Simulation summary

* (110)-oriented C1 N3 Zr4 surface (#123), 9.2 Å film: MVS DOS within ~0.2 eV of E_F 0.271 states/eV per atom
* (100)-oriented Co1 Sn1 Y1 surface (#62), 10.8 Å film: DFT (LDA) DOS within ~0.2 eV of E_F 0.788 states/eV per atom
* GdCd2 (P6/mmm), (11-20) surface, 9.8 Å film: hybrid DFT (HSE06) DOS within ~0.2 eV of E_F 0.673 states/eV per atom, spin polarisation of the electronic states near the Fermi level 20.68 %, largest on-site spin moment 7.601 μB
* (100)-oriented Hf1 Nb2 Si2 surface (#127), 6.8 Å film: vdW-DF-C09 DOS within ~0.2 eV of E_F 1.073 states/eV per atom
* LaCuGe2 (Cmcm): DFT (r2SCAN) DOS within ~0.2 eV of E_F 0.259 states/eV per atom
* Ru2 V3 W1, film with its surfaces parallel to the (010) planes, about 13 Å thick ({110} on the underlying cubic axes), with Co for the outermost Ru: hybrid DFT (HSE06) DOS within ~0.2 eV of E_F 0.371 states/eV per atom
* florenskyite (TiFeP), (001) facet, 10.1 Å film: DFT (r2SCAN) (remark: doubtful) DOS within ~0.2 eV of E_F 0.550 states/eV per atom, spin polarisation of the electronic states near the Fermi level -5.94 %, largest on-site spin moment 2.616 μB
* Cu2 Hf1 In1, film with its surfaces parallel to the (110) planes, about 9 Å thick, with Co for the outermost Cu: HISS (remark: doubtful: the result may owe much to the strain of another method's geometry) DOS within ~0.2 eV of E_F 0.337 states/eV per atom, spin polarisation of the electronic states near the Fermi level 30.35 %, largest on-site spin moment 1.821 μB